First-principles data

We ran r²SCAN+rVV10 on charge-compensated Y-doped tetragonal ZrO2 (P42/nmc) with Y on 12.5% of cation sites and vacancies on 3.12% of O sites (ε_xx = ε_yy = +2% referred to the polar phase's (111) plane, this phase's own lowest-energy orientation, one SQS realization, Zr28Y4O62) (remark: not checked against measurements; the tetragonal cell is distorted, and is tetragonal only on average) and found that its smallest of the three pseudocubic lattice parameters is 5.176 angstrom, its intermediate axis length of the pseudocubic unit cell is 5.177 angstrom and its max(a_pc, b_pc, c_pc) is 5.204 angstrom.
We ran optB88-vdW//r²SCAN+rVV10 on the reaction Mo(cht)(CO)3 → Mo(cht)(CO)2* + CO* (Mo(cht)(CO)3 = tricarbonyl(cycloheptatriene)molybdenum) on bare (111) face of platinum (supercell area of 1.07 nm²) (remark: r2SCAN+rVV10 missed its lab check on barriers; its electronic state is in doubt) and found that its E_TS relative to the separated reactants is -2.86 eV.
We ran r²SCAN on a defect pair of an interstitial H atom and an interstitial F atom in monoclinic InGaZnO4 (P2/m) (Ga and Zn ordered in rows, charge 0, C1 symmetry, local vibrational mode: the 2nd highest of 6, a bend or wag of H across its bond to O) and found that its vibrational frequency in the harmonic approximation is 1054 cm-1, its harmonic wavenumber for a supercell of 84 lattice sites with single-k-point sampling is 1071 cm-1 and its harmonic wavenumber after ¹⁶O → ¹⁸O isotopic substitution of one oxygen atom 0.97 Å from the defect's hydrogen is 1051 cm-1.
We ran r²SCAN+rVV10 on the reaction [C2H3O2]* + MoCl5 → Cl* + [C2H3O2]MoCl4* at a full inhibitor layer of acetic acid (bound by AcOH + OH* → C2H3O2* + H2O; 4.5 per nm²), less one molecule per cell, on hydroxylated m-ZrO2(-111) with 4.5 × 10¹⁴ bridging OH/cm² (supercell area of 1.33 nm²) (remark: not checked against measurements; in the adsorbed product the ligand only bridges to the surface) and found that its reaction energy with the products still adsorbed, referenced to the separated reactants is -1.14 eV.
We ran LAK on SrCu4As2 (R-3m) (r2SCAN structure) and found that its specific Sharvin conductance, (0001) plane is 0.185 ×10¹⁵ S/m², its specific Sharvin conductance, (10-10) plane is 0.232 ×10¹⁵ S/m², its specific Sharvin conductance, (11-20) plane is 0.227 ×10¹⁵ S/m² and its specific Sharvin conductance, (10-11) plane is 0.236 ×10¹⁵ S/m².
When substitutional Y on the Si site in α-quartz SiO2 (P3221) (charge 0, spin 1/2, about C1 symmetry, nucleus: Si with 4 O at 1.60 to 1.67 Å, 1.67 Å from the atom with the most spin) is calculated with PBEsol on HSE06 geometries, the atomic spin population (Voronoi partitioning) is -0.004 electrons.
We ran r²SCAN+rVV10 on polar orthorhombic HfO2 (space group 29) with cation-site La at 6.25% and compensating O vacancies on 1.56% of the O sublattice ((001) epitaxial film, -1% biaxial strain, alloy modeled by one Hf30La2O63 SQS) and found that its ECN(La) is 6.5, its average bond length of La is 2.381 angstrom, its ECN(Hf) is 6.7, its average bond length of Hf is 2.122 angstrom, its ECN(O) is 3.3 and its average bond length of O is 2.126 angstrom.
When wurtzite AlN with Zn on 4.17% of the cation sites and Hf on 4.17% of the cation sites (stress-free, one quasi-random Al44Zn2Hf2N48 cell, uniform polarization reversal through the layered hexagonal structure) is calculated with r²SCAN (remark: the same calculation in r2SCAN+rVV10 missed its lab check; real films switch at far lower fields), the forward-switching intrinsic E_c, from the steepest gradient of the energy–polarization path is 28.6 MV/cm and the intrinsic E_c from the steepest slope of the path (backward) is 28.9 MV/cm.
We ran r²SCAN on an O atom (bonded to 1 In, 1 Ga and 1 Zn; 2.98 Å from the defect) at interstitial H (charge -1; as a hydroxyl; nearest metals Ga at 2.4 Å, Zn at 2.7 Å, Ga at 2.9 Å, In at 3.1 Å and In at 3.2 Å) in amorphous In-Ga-Zn-O (In:Ga:Zn = 1:3:2) (remark: not checked against measurements; a learned potential made the glass; metals trap two of the electrons, and in HSE06 such forms are almost never as stable as charge +1; includes a lasting rearrangement of the glass; without the cell's charged background, about 0.2 eV higher per unit of positive charge; with the core hole its sign may differ) and found that its initial-state O 1s core-level binding energy shift relative to the O average in the defect-free film is 0.08 eV and its change in the atom's initial-state O 1s binding energy on introducing the defect is 0.07 eV.
We ran BEEF-vdW on rev-vdW-DF2 geometries on an ordered monolayer of the phosphonic acid C11H26NO3P (R-PO(OH)2 → RPO3H* + H*, R = 11-aminoundecyl, H* on a surface anion) on clean Cu2O(111) surface (3-molecule cell, 4.84 molecules/nm²) (remark: not checked against measurements; a non-stoichiometric surface may be more stable; not every molecule is bonded to the surface; protons moved, so the layer isn't quite the equation's product; includes a rearrangement of the surface) and found that its energy of reaction per attached molecule starting from the unfunctionalised substrate and the gas (negative if downhill) is -2.18 eV.
We ran CCSD(T)//ωB97X-D3(BJ) on BCl⁻ formation by electron attachment to gas-phase BClI with loss of a neutral iodine atom (remark: not checked against measurements) and found that its minimum energy thermochemically required for the reaction at 0 K is 1.82 eV.
We ran r²SCAN-D4//PBE0-D3(BJ) on the gas-phase reaction Ir(CO)3(NO) → Ir(CO)2(NO) + CO (remark: not checked against measurements) and found that its BDE_298 is 147.3 kJ mol⁻¹.
We ran r²SCAN on a defect pair of the O vacancy and substitutional Al on the Sn site in rutile SnO2 (charge +1, atom: Sn with 5 O at 1.97 to 2.04 Å, 2.3 Å from the defect) and found that its ground-state partial charge on tin from Bader analysis is 2.48 e and its shift in the QTAIM atomic charge of Sn from its value in the defect-free crystal is -0.10 e.
We ran B2GP-PLYP-D3(BJ)//ωB97X-D3(BJ) on the gas-phase dissociative electron attachment e⁻ + Se(NH2)(NEtMe) → Se(NH2) + NEtMe⁻ (remark: not checked against measurements) and found that its minimum energy thermochemically required for the reaction at 0 K is 1.35 eV.
We ran r²SCAN+rVV10//rev-vdW-DF2 on the formation of Al(CH3)2* and H* from AlH(CH3)2* on the Al/Ni-terminated NiAl(110) slab with CO preadsorbed at a surface density of 8.5 nm⁻² (A = 0.94 nm²) (remark: this method puts whole depositions too far uphill; the products may have a lower form, or attract) and found that its ΔE_r (each adsorbed species calculated separately) is -0.24 eV.
When the Al vacancy in tetragonal Al3Nb (I4/mmm) (D0_22 phase, 2-fold Wyckoff position with site symmetry 4/mmm) is calculated with RPBE + dilute-defect thermodynamics (remark: the same calculation in r2SCAN missed its lab check on diffusion in compounds), the E_f^eff (300 °C, stoichiometric) is 1.75 eV, the effective formation energy at 300 °C with 0.2 at.% excess Al is 2.29 eV and the effective formation energy at 300 °C with 0.2 at.% excess Nb is 1.34 eV.
We ran ωB97X-D3(BJ) on gaseous WCp(NO) (name: (cyclopentadienyl)(nitrosyl)tungsten) (remark: a ground state's spin is unsure) and found that its zero-point energy is 2.509 eV.
We ran r²SCAN+rVV10 on wurtzite AlN with substitutional Be (4.17% of cations) and substitutional O (4.17% of anions) (unstressed single-domain crystal, disorder represented by a single Al46Be2N46O2 quasirandom cell) (remark: not checked against measurements) and found that its elastic modulus C11 is 393 GPa, its elastic modulus C12 is 134 GPa, its elastic modulus C13 is 105 GPa, its elastic modulus C33 is 380 GPa and its elastic modulus C44 is 120 GPa.
We ran optB88-vdW//r²SCAN+rVV10 on the reaction N-H* + MoOF4 → N-MoF4(OH)* on amorphous Si3N4 film surface with NH2 and NH site densities of 4.3 and 4.3 nm⁻², respectively (supercell area of 1.16 nm²) (remark: r2SCAN+rVV10 missed its lab check on barriers; a higher saddle may lie on the way; an electron probably moves on adsorption; its edge-sharing tetrahedra may be unusually reactive; one patch of a glass that a learned potential made; the saddle may be that of another motion; the slab has a lower form) and found that its activation barrier relative to the adsorbed state is 1.24 eV.
We ran transition-state theory on r²SCAN+rVV10 on MoO2Cl2 adsorbed on a full inhibitor layer of acetylacetone (enol) (bound by Hacac → C5H7O2* + ½ H2; 2.7 per nm²), less one molecule per cell, on bare (111) face of copper (A = 1.48 nm², P = 10 Pa) (remark: not checked against measurements; with estimated vibrations) and found that its log₁₀ of the equilibrium fractional surface coverage of the undissociated molecule at 400 °C, reactions excluded is -0.1.
We ran r²SCAN+rVV10 on one Zn atom on substrate-free monolayer 1H-MoSe2 with one vacant Mo site (adatom at its binding site) and found that its Bader charge of Zn is 0.82 e, its Hirshfeld moment on Zn is 0.05 Bohr magnetons, its total magnetic moment is 2 Bohr magnetons and its shortest Zn-Se distance is 2.47 angstrom.
When model 2 of the a-SiO2/a-InGaZnO4 interface with a nearby O vacancy and added H (a-InGaZnO4 side of interface 2, d = 0.5 Å) is calculated with r²SCAN (remark: one site in one model; the defect moves or rebonds away from this site; a lower structure may be missing; the passivant doesn't stay bonded at the defect; includes a wider rearrangement of the stack; not checked against measurements), the binding energy (positive if bound) relative to interstitial H 5.0 Å into the amorphous SiO2, Fermi level at the VBM of amorphous InGaZnO4 is -0.11 eV.
When the aqueous cleavage of the Si-H bond of Si-H on the dimer of a nine-atom cage cut from Si(100) and capped with H (a cluster model of silicon) by HF2⁻ (1 M etchant, 3 more waters treated explicitly, associative channel) is calculated with r²SCAN-D4/SMD//B3LYP-D4 (remark: this method missed its lab check; the change with temperature is unreliable), the log10(k_Eyring/s⁻¹) per bond at 80 °C with 1 mol/L etchant is -2.8.
We ran CCSD(T)//ωB97X-D3(BJ) on dissociative electron attachment to gas-phase BH2(OH) producing BH2⁻ and OH (remark: not checked against measurements; a ground state's spin is unsure) and found that its minimum energy thermochemically required for the reaction at 0 K is 6.21 eV.